1. Ca1 Ge2 Tc2 (C2/m): DFT-PBEsol E<sub>form</sub> -0.3 eV/atom